Q: What does r2SCAN give for orthorhombic ruthenium diboride (remark: without LO-TO splitting)?
A: The maximum zone-center phonon frequency (no LO-TO splitting) is 833 cm-1.

Task: estimate the PBEsol result for MnAg2AuS4 (I-42m) (-0.5% biaxial strain in the (001) plane).
Answer: volume 20.4 A^3/atom

Task: estimate the r2SCAN result for MoRu4Co (R3, No. 146).
Answer: average DOS within approximately ±0.2 eV of the Fermi level 1.173 states/eV per atom

Q: What does GFN1-xTB (tight binding) give for GaAl2P3 (I-4m2, No. 119) ((001) biaxial strain, ε = -2%)?
A: The volume is 21.3 A^3/atom.

Task: estimate the PBEsol result for Ti3InN (Cmmm, No. 65).
Answer: volume 14.9 A^3/atom

Q: What does PET-OMat-S (machine-learned potential) give for BaZrF6 (Cmme) (+1.5% biaxial strain in the (001) plane)?
A: The E(ε) − E(0) is 2.316 meV/atom and the average of the two in-plane principal stresses (tension taken as positive) is 1.598 GPa.

Task: estimate the HISS result for TlHBr2 (I4/mcm, No. 140).
Answer: theoretical bandgap 3.33 eV

Task: estimate the LDA result for RbNaPdC2 (P3m1, No. 156).
Answer: theoretical bandgap 1.10 eV

Task: estimate the r2SCAN+SOC result for CaRh2O6 (P-31m).
Answer: magnetic moment 0.44 μ_B/atom

Q: What does HSE06 give for Ta2MoVC4 (Pmm2, No. 25)?
A: The average DOS within approximately ±0.2 eV of the Fermi level is 0.541 states/eV per atom.

Q: What does PBEsol give for WMoPt2 (Pmm2, No. 25)?
A: The Poisson's ratio from the Hill-averaged bulk and shear moduli is 0.282, the vL (polycrystal) is 5.350 km/s, the shear sound speed (polycrystalline) is 2.946 km/s and the θD from the mean sound velocity is 396.6 K.

Task: estimate the HSE06 result for BaLaCuO4 (I4mm, No. 107) ((001) biaxial strain, ε = +1%) (remark: doubtful: it relaxed to a cell whose proportions differ from the given one's by over 8%).
Answer: theoretical bandgap 0.00 eV

Q: What does PBEsol give for Mg2TaN3 (C2/c)?
A: The hole effective mass (harmonic mean over directions) is 0.594 m_0, the G_VRH is 73.09 GPa, the polycrystalline Young's modulus (Hill) is 189.2 GPa, the Poisson's ratio from the Hill-averaged bulk and shear moduli is 0.295, the vL (polycrystal) is 6.384 km/s and the shear sound speed (polycrystalline) is 3.445 km/s.

Q: What does PET-OMAD-S (machine-learned potential) give for SrCa2Ga4 (Immm, No. 71) ((001) biaxial strain, ε = +1.2%)?
A: The volume is 25.7 A^3/atom.

Q: What does HSE06 give for Cr2IrAu5 (I4/mmm, No. 139)?
A: The average DOS within approximately ±0.2 eV of the Fermi level is 0.357 states/eV per atom, the spin polarization around the Fermi energy is 60.58 % and the maximum local spin moment is 3.989 μ_B.

Task: estimate the r2SCAN result for PtPd (I4_1/amd, No. 141).
Answer: mass per unit volume 16.63 g/cm^3, average nearest-neighbor distance ⟨dNN⟩ 2.766 Å, lattice parameter a 3.936 Å, c lattice constant 7.776 Å and shortest interatomic distance involving Pt 2.766 Å

Q: What does PBEsol+DMFT give for LuRu3B (Pm-3m, No. 221) (lattice fixed to that of HfRu3B)?
A: The maximum dynamically screened moment of a d shell in the paramagnetic state is 0.182 μ_B, the largest instantaneous d-electron local moment is 1.488 μ_B and the quasiparticle mass enhancement 1/Z is 1.211.

Q: What does PBEsol give for Sn2Si7C (R3m, No. 160)?
A: The softest optical mode frequency at q = 0 (negative if unstable) is 46.64 cm-1.

Q: What does SOGGA11 give for MgHg3ZnTe5 (R3m)?
A: The theoretical lowest direct band-gap energy E_dir is 0.543 eV.

Q: What does HISS give for MnAu4 (I4/m, No. 87)?
A: The volume is 17.3 A^3/atom.

Q: What does MACE-MPA-0 (machine-learned potential) give for Bi2Sb4As3Se3 (P-1, No. 2)?
A: The E_f is -0.06 eV per atom.

Q: What does LDA give for Rb2Sc2F4Br3Cl (I4mm)?
A: The theoretical bandgap is 3.50 eV.

Q: What does GW (G₀W₀@r2SCAN) give for CaTl2I4 (C2/m, No. 12) (-2.4% uniaxial deformation along [010])?
A: The theoretical lowest direct band-gap energy E_dir is 4.340 eV.

Task: estimate the PBEsol result for MnIrRhSn (Pmmm) (remark: not the ground state).
Answer: bulk modulus K 207 GPa